DFT results

At the r2SCAN-D4//PBE0-D3(BJ) level, the gas-phase reaction Al(N(CH3)2)2Cp → Al(N(CH3)2)Cp + N(CH3)2 (remark: not checked against measurements) shows a reaction enthalpy ΔrH at T = 298 K of 321.9 kJ/mol.

At the r2SCAN-D4//ωB97X-D3(BJ) level, the CrOF3 + F channel of gas-phase CrOF4 dissociation (remark: not checked against measurements; the double hybrid and the other functionals disagree) shows a ΔE_diss(0 K) of 2.40 eV.

At the r2SCAN+rVV10 level, adsorbed Pt cluster of size n = 5 on an isolated MoS2 monolayer with a 1/16 fraction of S vacancies in its top S plane (lowest-energy geometry found, no chemical reaction with the support) (remark: this method missed its lab check; each separated part has a vacancy of its own) shows an island binding energy per atom with respect to well-separated adatoms (> 0 if bound) of -1.14 eV, a reaction energy for cluster(N) → cluster(N−1) + isolated adatom, all adsorbed of -1.09 eV and a dissociation energy into adsorbed 3-atom and 2-atom clusters of 0.19 eV.

At the rev-vdW-DF2//r2SCAN+rVV10 level, aniline adsorbed on clean (001) surface of C54-type TiSi2 (in-plane cell area 1.57 nm²) (remark: not checked against measurements; includes a rearrangement of the surface; the slab has a lower form) shows an adsorption energy for molecular (undissociated) adsorption, negative if favourable of -1.53 eV.

At the DFT (r2SCAN) level, Ru substituting for Ti in amorphous TiSi (arithmetic mean over sites) (remark: a learned potential made the glass) shows a Bader charge of Ru of -1.01 e, an atoms-in-molecules (AIM) volume of Ru of 18.9 Å³, a magnetic moment of the ruthenium atom, m(Ru) of 0.0 μ_B and a nearest-neighbour distance from Ru of 2.39 angstrom.

According to r2SCAN+rVV10, an N atom (in C6H18HfN3; bonded to 2 C and Hf; one of 3 alike) of the adsorbed product of the step O-H* + Hf(NMe2)4 → O-Hf(NMe2)3* + HNMe2 on β-Si3N4(0001) with 6.0 OH and 6.0 NH per nm² (coverage 0.67 per nm²) (remark: the surface is metastable, as it has a lower form; the product may have lower forms) has a distance from N to its nearest bonded C neighbour of 1.44 angstrom, a longest N–C bond length of 1.46 angstrom, a length of the N–Hf bond of 2.01 angstrom and a vertical offset Δz from the highest non-H atom of the pre-adsorption surface of 2.8 angstrom.

At the r2SCAN+rVV10 level, the (001) surface of tetragonal (P42/nmc) HfO2 (indexed on the primitive cell, with water at a chemical potential of -1.0 eV from a free molecule's energy at 0 K, lowest termination found) (remark: not checked against measurements) shows a water coverage of 7.9 H2O per nm².

At the optB88-vdW//rev-vdW-DF2 level, NbI5 (#2) (remark: not checked against measurements; has imaginary modes) shows a formation free energy at 200 °C including harmonic vibrational contributions, with solid Nb and I2 gas at 1 bar as reference states of -0.525 eV/atom, a formation free energy at 300 °C including harmonic vibrational contributions, with solid Nb and I2 gas at 1 bar as reference states of -0.462 eV/atom and a formation free energy at 400 °C including harmonic vibrational contributions, with solid Nb and I2 gas at 1 bar as reference states of -0.401 eV/atom.

According to CCSD(T)//ωB97X-D3(BJ), the EI fragmentation pathway PbF + e⁻ → Pb⁺ + F + 2e⁻ (gas phase) (remark: not checked against measurements) has a thermochemical threshold at 0 K of 11.10 eV.

According to optB88-vdW//rev-vdW-DF2, the reaction Al(N(CH3)2)* → Al* + N(CH3)2* on Al-terminated γ-TiAl(110) (remark: the same calculation in rev-vdW-DF2 missed its lab check) has a barrier height from the adsorbed reactant to the transition state of 0.98 eV.

At the r2SCAN+rVV10 level, adsorbed Si2Cl6 on alpha-cristobalite SiO2(101), 4.9 single SiOH/nm² (associative (non-dissociative) adsorption at 0.61 nm⁻²) shows a slab deformation energy of 0.02 eV, an adsorbate preparation energy of 0.10 eV, a ΔE_int of the deformed adsorbate and slab of -0.72 eV and an Ec^nl contribution to E_ads of -0.42 eV.

At the r2SCAN+rVV10 level, the reaction Sn* + WCl6(g) → [1 W in Sn's place, with 2 Cl adsorbed]* + SnCl4(g) at a top Sn atom (originally bonded to 5 O) on (110) face of rutile SnO2 without adsorbates (1.29 nm² slab cell) (remark: not checked against measurements; sensitive to the slab's thickness) shows a reaction energy for the conversion step of -3.14 eV.

According to optB88-vdW on rev-vdW-DF2 geometries, an ordered monolayer of the thiol C12H10S (R-SH → RS* + ½ H2, R = biphenyl-4-yl) on Cu(100) (clean surface) (remark: this kind of calculation missed its lab check; without the metal adatoms that real thiolates bind) has a grafting density giving the lowest per-molecule energy (of 3.94, 4.51 and 5.26) of 4.51 molecules/nm².

According to hybrid DFT (HSE06), oxygen-vacancy–nitrogen complex near the interface of an amorphous Al2O3 film on amorphous In3GaZn2O8 (0.4 Å into the a-In3GaZn2O8 from interface 1) (remark: one site in one model; the passivant doesn't stay bonded at the defect; this method missed its lab check) has an isotropic N-14 hyperfine coupling constant of the atom with the largest spin density, charge state +2 of 8.0 MHz.

According to transition-state theory on HSE06-D3(BJ)//r2SCAN+rVV10 (no better than guessing on published processes), the initial uptake of bis(ethylcyclopentadienyl)ruthenium after the inhibitor (dimethylamino)trimethylsilane (100 Pa; a full layer wherever it stays) on amorphous WO3 with 4.1 OH per nm² (a model of tungsten's native oxide) versus methylated amorphous SiO2 (a model of SiOCH), with 2.8 Si-CH3 and 1.4 OH per nm² (precursor at 10 Pa) (remark: r2SCAN+rVV10 missed its lab check on sticking probabilities; first steps on ideal surfaces, not a film's selectivity; one patch of a glass that a learned potential made; the slab may have a lower form; this approach missed its lab check on selectivity; uptake on oxidised W is rough) has a base-10 logarithm of the oxidized-W-to-SiOCH uptake rate ratio at 150 °C of -15.5, a base-10 logarithm of the oxidized-W-to-SiOCH uptake rate ratio at 250 °C of -13.4 and a base-10 logarithm of the oxidized-W-to-SiOCH uptake rate ratio at 350 °C of -11.5.

At the PBE0-D3(BJ)/SMD//B3LYP-D4 with 12 explicit outer waters level, the aqueous equilibrium [Hf(HPO4)(OH)2(H2O)3] + H3PO4 ⇌ [Hf(HPO4)(H2PO4)(OH)(H2O)3] + H2O (ligand, in any protonation state: phosphate) (remark: not checked against measurements, and ωB97M-V/SMD's mean absolute error on binding constants is 1.8 log units) shows a logarithmic equilibrium constant log K at 25 °C of 4.5.